First-principles data

[PBEsol on HSE06 geometries] MgO [Fm-3m], Ga on Mg's site next to Sc on Mg's site, charge +1, spin 1/2, about C2v symmetry, nucleus: Mg with 6 O at 2.02 to 2.15 Å, 4.38 Å from the atom with the most spin, mean of 2 alike (remark: this charge is never the stable one; the isotropic part lacks core polarization): ²⁵Mg Fermi contact term a_iso = -8.41 MHz, ²⁵Mg axial hyperfine parameter b (A∥ = a + 2b) = -0.32 MHz